{"formula": "GaN", "case": "vacancy–Mn defect pair (V_Ga–Mn_Ga), charge -3, spin 2, about Cs symmetry, nucleus: Ga with 4 N at 1.92 to 1.96 Å, 3.24 Å from the atom with the most spin, mean of 2 alike", "xc": "PBEsol on HSE06 geometries", "remark": "may be spin-contaminated", "⁶⁹Ga quadrupole coupling constant [MHz]": -9.44, "Voronoi atomic spin population ρ [electrons]": 0.009}
{"formula": "beta-Ga₂O₃", "sg": "C2/m", "case": "Li–In defect pair (Li_Ga–In_Ga), charge -1, spin 1/2, on the Ga site with 4 O at a mean 1.84 Å and the Ga site with 6 O at a mean 2.00 Å, about C1 symmetry, nucleus: Ga with 6 O at 1.84 to 2.12 Å, 4.21 Å from the atom with the most spin", "xc": "r²SCAN on HSE06 geometries", "⁶⁹Ga quadrupole coupling constant [MHz]": -23.6, "Voronoi atomic spin population ρ [electrons]": 0.000}